{"formula": "Cu2HfTe3", "sg": "C2/m", "xc": "r²SCAN+rVV10", "formation energy of the most stable exchange antisite pair [eV]": 2.04}
{"formula": "AuBaSb", "sg": "P6_3/mmc, No. 194", "xc": "r²SCAN+rVV10", "formation energy of the most stable exchange antisite pair [eV]": 1.60}
{"formula": "MnRuAs", "sg": "P-62m", "xc": "r²SCAN", "formation energy of the most stable exchange antisite pair [eV]": 0.99}
{"formula": "cubic FeSbV", "xc": "r²SCAN", "formation energy of the most stable exchange antisite pair [eV]": 2.07}
{"formula": "AsLuPd", "sg": "P-62m, No. 189", "xc": "r²SCAN", "formation energy of the most stable exchange antisite pair [eV]": 2.45}
{"formula": "AgAuTe4", "sg": "P2/c", "xc": "r²SCAN+rVV10", "formation energy of the most stable exchange antisite pair [eV]": 0.41}
{"formula": "half-Heusler MnNiSb", "sg": "F-43m, No. 216", "xc": "r²SCAN", "formation energy of the most stable exchange antisite pair [eV]": 2.00}
{"formula": "ScMnAs", "sg": "P-62m", "xc": "r²SCAN", "formation energy of the most stable exchange antisite pair [eV]": 1.59}
{"formula": "NaTaTe2", "sg": "P31m, No. 157", "xc": "r²SCAN+rVV10", "formation energy of the most stable exchange antisite pair [eV]": 3.60}
{"formula": "Cu2Te4W", "sg": "I-42m, No. 121", "xc": "r²SCAN+rVV10", "formation energy of the most stable exchange antisite pair [eV]": 2.32}
{"formula": "Co2GeZr", "sg": "Fm-3m, No. 225", "xc": "r²SCAN", "formation energy of the most stable exchange antisite pair [eV]": 3.00}
{"formula": "As2HgSn", "sg": "I-42d, No. 122", "xc": "r²SCAN+rVV10", "formation energy of the most stable exchange antisite pair [eV]": 0.66}